First-principles data

According to HSE06, VNdO4 (I41/amd) has a highest spin moment of any atom of 2.902 μ_B.
According to PBEsol, MnLiF4 (010) (P21/c) (7.0 Å slab) has a highest spin moment of any atom of 3.341 μ_B.
At the BEEF-vdW level, Hf6Sr6HO17 (I422) (remark: doubtful: the moment doesn't fit the electron count, so bands are partly filled on this k-mesh) shows a highest spin moment of any atom of 0.121 μ_B.
At the PBEsol level, a nanosheet of U4O8BrCl3 shows a highest spin moment of any atom of 0.856 μ_B and a ΔE_mix vs. isostructural 2D UO2Br and 2D UO2Cl of 0.074 meV per atom.
At the PBEsol level, the (11-20) surface of CoSb2O6 (P-31m) (10.4 Å film) (remark: not the ground state) shows a highest spin moment of any atom of 2.613 μ_B.
According to LDA, a neutral Hg interstitial in CdHg6Te7 (R3m) (42-atom cell) has a highest spin moment of any atom of 0.000 μ_B.
According to r2SCAN+rVV10, CrK2OF5 (Cmcm) has a highest spin moment of any atom of 0.939 μ_B.
According to HSE06, a (001) surface slab of MgCaS2 (thickness t ≈ 8 Å (ordered-cell indices), Mn substitution at the outermost Mg sites) has a highest spin moment of any atom of 4.492 μ_B.
According to BEEF-vdW, PuOF (P4/nmm) has a highest spin moment of any atom of 4.995 μ_B.
At the rVV10 level, VMoW2Te8 (P3m1) (remark: doubtful: the moment doesn't fit the electron count, so bands are partly filled on this k-mesh) shows a highest spin moment of any atom of 1.024 μ_B.
At the HSE06+D3(BJ) level, a sheet of NdTe3 (Cmcm) (1 layer) shows a highest spin moment of any atom of 2.875 μ_B.
At the PBEsol level, NiCa2Te4O10Cl2 (P-1) shows a highest spin moment of any atom of 1.493 μ_B.